crystal  system  theory  remark  result
a-SiO2 with a surface fluorine concentration of 4.1 at./nm²  etch step (*O)2SiF2 + CHF3(g) → (*O)SiF3 + *OCHF2 (CHF3 breaking the Si-O back bond; once the site has reacted with 1 HF), central Si with r(Si–F) = 1.56, 1.57 Å and r(Si–O) = 1.60, 1.60 Å before reaction, scissile bond 1.60 Å, A_cell = 1.45 nm²  rev-vdW-DF2//r2SCAN+rVV10  r2SCAN+rVV10 missed its lab check on barriers; one patch of a glass that a learned potential made; one site of one small amorphous model; the surface is metastable, as it has a lower form  E_act (adsorbed reactants → TS) 2.42 eV; transition-state energy minus the sum of the isolated reactant energies 2.12 eV; reverse barrier 2.45 eV; largest energy rise from any state to a later one on the reaction profile (overall barrier) 2.42 eV
HfF4 (100) surface  ligand transfer F* + SiCl4 → Cl* + SiFCl3, which hands Cl to a top Hf atom (originally bonded to 6 F; already with 1 Cl in place of as many F), lateral cell area of 1.52 nm²  ωB97M-V//r2SCAN+rVV10  r2SCAN+rVV10 missed its lab check on barriers  E(TS) − E(adsorbed state) 0.88 eV; relative energy of the transition state, with the separated reactants as zero 0.27 eV; reverse barrier from the adsorbed products 0.84 eV; largest cumulative energy rise from any state to a later one on the reaction and desorption pathway 0.88 eV
3C-SiC(001)-2x1, H-covered except at the site  reaction NH3(g) → NH2* + H* (dissociative adsorption) at the two atoms of one dimer (bare Si and bare Si), 1.52 nm² slab cell  rev-vdW-DF2//r2SCAN+rVV10  r2SCAN+rVV10 missed its lab check on barriers  barrier height referenced to the adsorbed state 0.79 eV; ΔE‡ measured from the infinitely separated reactants -0.80 eV; reverse barrier 2.35 eV
fluorinated β-Ga2O3(010), with 11.6 F per nm²  ligand transfer F* + SiH2Cl2 → Cl* + SiH2FCl, which hands Cl to a top Ga atom (originally bonded to 3 F and 2 O), 1.37 nm² cell  r2SCAN+rVV10  this method missed its lab check on barriers; a lower path may exist; the surface is metastable, as it has a lower form  E(TS) − E(adsorbed state) 0.10 eV; relative energy of the transition state, with the separated reactants as zero -0.78 eV; reverse barrier from the adsorbed products 0.17 eV
amorphous Si3N4 with F and NH surface densities of 4.3 and 4.3 nm⁻², respectively  etch step H(g) → H (on the site's neighbour N), with the surface's Si-N parted (the first reaction of H• near the Si-N back bond of (*N)2SiF2; once the site has reacted with 1 HF), near the site: one N that starts bonded to Si at 1.72, Si at 1.74 and Si at 1.77 Å, 1.16 nm² cell  r2SCAN+rVV10  this method missed its lab check on barriers; another bond may react more easily; its edge-sharing tetrahedra may be unusually reactive; one patch of a glass that a learned potential made; one site of one small amorphous model; semilocal DFT tends to lower or remove radicals' barriers; the surface is metastable, as it has a lower form  E_act (adsorbed reactants → TS) 0.54 eV; transition-state energy minus the sum of the isolated reactant energies 0.43 eV; reverse barrier 0.70 eV; largest energy rise from any state to a later one on the reaction profile (overall barrier) 0.54 eV
hydroxylated anatase TiO2(001) (4.7 terminal OH nm⁻²)  reaction O-Ti(C5Me5)(OMe)2* + H2O → O-Ti(C5Me5)(OH)(OMe)* + MeOH (co-reactant's ligand exchange; following O-H* + Ti(C5Me5)(OMe)3 → O-Ti(C5Me5)(OMe)2* + MeOH; the grafted Ti is bonded to one O of the surface), 1.28 nm² slab cell  RPBE//r2SCAN+rVV10  r2SCAN+rVV10 missed its lab check on barriers  barrier height referenced to the adsorbed state 0.81 eV; ΔE‡ measured from the infinitely separated reactants 0.69 eV; reverse barrier from the adsorbed products -0.04 eV; max(Ej − Ei) over all states i and later states j of the reaction path, including the desorbed state 0.84 eV
hydroxylated (-111) surface of monoclinic HfO2, bearing 2.3 terminal and 2.3 bridging OH groups per square nanometre  reaction Cr(CO)6 → Cr(CO)5* + CO (neutral ligand's displacement), 1.31 nm² slab cell  RPBE//r2SCAN+rVV10  not checked against measurements; a more strongly bound state lies off this path; the barrier may be largely the molecule's release from another site  barrier height referenced to the adsorbed state 1.56 eV; max(Ej − Ei) over all states i and later states j of the reaction path, including the desorbed state 2.06 eV
(100)-oriented Si0.5Ge0.5 with a 2×1 surface whose dimer atoms each carry one H  etch step (*GeH)(*Si)2Si(OH) + H2O(g) + H2O(g) → (*GeH)(*Si)Si(OH)2 + *SiH + H2O(g) (H2O breaking the Si-Si back bond, with a second H2O as the proton's relay), Si site, nearest neighbors before the step: O 1.66 Å, Si 2.35 Å, Si 2.36 Å, Ge 2.47 Å, bond broken: 2.36 Å, cell area: 1.22 nm²  RPBE//r2SCAN+rVV10  r2SCAN+rVV10 missed its lab check on barriers; one random arrangement of the alloy  E_act (adsorbed reactants → TS) 1.86 eV; transition-state energy minus the sum of the isolated reactant energies 1.58 eV; reverse barrier from the adsorbed products 1.46 eV
clean germanium (001) surface with a 2×1 reconstruction  reaction SiF4(g) → SiF3* + F* (dissociative adsorption; the two halves go to the two atoms of one dimer) at whichever two nearby dimer atoms give the lowest path (bare Ge and bare Ge), 2.56 nm² slab cell  RPBE//r2SCAN+rVV10  r2SCAN+rVV10 missed its lab check on barriers  barrier height referenced to the adsorbed state 0.87 eV; ΔE‡ measured from the infinitely separated reactants 0.96 eV; reverse barrier 0.94 eV; maximum uphill energy along the reaction pathway, from any state to any later one 0.96 eV
adsorbate-free GaN(10-10)  reaction N2H4(g) → N2H3* + H* (dissociative adsorption; N2H3 goes to the Ga atom and H to the N atom) at two top atoms that face each other across a trough (bare Ga and bare N), 1.32 nm² slab cell  ωB97M-V//r2SCAN+rVV10  r2SCAN+rVV10 missed its lab check on barriers  barrier height referenced to the adsorbed state 0.23 eV; ΔE‡ measured from the infinitely separated reactants -1.88 eV; reverse barrier 0.78 eV
otherwise H-passivated C(111) diamond surface  reaction H(g) + NH2* → NH* + H2(g) (abstraction by a radical) at a surface C atom, neighbouring C atom carrying H, lateral cell area 0.88 nm²  HSE06-D3(BJ)//r2SCAN+rVV10  r2SCAN+rVV10 missed its lab check on barriers  barrier height referenced to the adsorbed state 0.40 eV; ΔE‡ measured from the infinitely separated reactants 0.41 eV; reverse barrier from the adsorbed products 0.58 eV; max(Ej − Ei) over all states i and later states j of the reaction path, including the desorbed state 0.41 eV
RuAl(110) with 1.0 F per nm² on the terrace  etch step *RuF2 + *F → RuF3(g) (the Ru is an adatom, and takes F from the terrace), lateral cell area of 1.00 nm²  RPBE//r2SCAN+rVV10  not checked against measurements; a higher saddle may lie on the way; its electronic state is in doubt; r2SCAN+rVV10's magnetism here may be an artefact  ΔE‡ 0.86 eV; reverse barrier from the adsorbed products 0.08 eV
OH-functionalized amorphous Ta2O5 at 4.7 OH/nm²  etch step *Ta + *OH + HI(g) → *Ta-I + H2O(g) (HI turning OH into H2O), r(Ta–O) 1.86, 1.90, 1.93, 1.97, 2.16 and 2.17 Å in the initial state, 1.27 nm² cell  RPBE//r2SCAN+rVV10  not checked against measurements; a higher saddle may lie on the way; one patch of a glass that a learned potential made; the saddle covers only a later part of the step; the surface is metastable, as it has a lower form  reaction barrier relative to the initial structure of the pathway 0.36 eV; transition-state energy minus the sum of the isolated reactant energies 0.09 eV
unpassivated W(110) surface  reaction F* + SiF3* → SiF4 (ligand's removal by a reducing agent's fragment; following SiF4 → SiF3* + F*; the grafted Si is bonded to three W of the surface), 1.13 nm² slab cell  RPBE//r2SCAN+rVV10  not checked against measurements; the saddle covers only part of the step  forward reaction barrier, Ea,fwd 0.64 eV; reverse activation energy from an intermediate 0.60 eV
clean θ-phase TaN(0001) surface with tantalum termination  etch step SF6(g) → 3 F (each on 1 Ta) + SF3 (near the surface, with no covalent bond to it), where the SF3 is held as a cation (SF6 breaking its S-F bond), lateral cell area of 0.89 nm²  RPBE//r2SCAN+rVV10  not checked against measurements; its electronic state is in doubt; the surface is metastable, as it has a lower form  E(TS) − E(adsorbed state) 0.21 eV; relative energy of the transition state, with the separated reactants as zero 0.37 eV; reverse barrier 4.91 eV; effective activation energy Ea,eff (largest uphill climb from any state to a later one) 0.37 eV
α-Al2O3(0001) bearing 15.3 bridging OH per nm² (hydroxylated)  reaction O-H* + O-Ta(NMe2)4* → (O)2Ta(NMe2)3* + HNMe2 (later ligand exchange; following O-H* + Ta(NMe2)5 → O-Ta(NMe2)4* + HNMe2; the grafted Ta is bonded to one O of the surface), periodic cell with a 1.37 nm² cross section  r2SCAN+rVV10  this method missed its lab check on barriers; a lower path may exist  barrier height ΔE‡ 0.56 eV; reverse barrier from the adsorbed products 1.35 eV